At the DFT-r2SCAN level, RhPt5 (space group C2/m) shows an average volume per atom of 15.1 Å³/atom.